Computed values

Formula  System  Functional  Remark  Result
diffusion of the pair of substitutional S and a vacancy on Ni sites along the (101) twin boundary in MnP-type NiSi  -  RPBE  not checked against measurements; a lower path may exist  activation energy for migration along [010] 1.77 eV; activation energy for migration along [$\bar{1}$01] 1.85 eV; minimum migration barrier over directions, relative to the bulk value -0.06 eV; migration barrier in the easiest direction minus the bulk's, plus the segregation energy -1.54 eV
clean Pd(111) single-crystal surface  ordered monolayer of the carboxylic acid C9H18O2 (R-COOH → RCOO* + ½ H2, R = octyl)  BEEF-vdW on rev-vdW-DF2 geometries  not checked against measurements; r2SCAN+rVV10's magnetism here may be an artefact; a small difference, which magnifies errors  incremental reaction energy per added molecule (3.81 → 4.36 nm⁻², negative if exothermic) -0.2 eV; incremental reaction energy per added molecule (4.36 → 5.09 nm⁻², negative if exothermic) 0.3 eV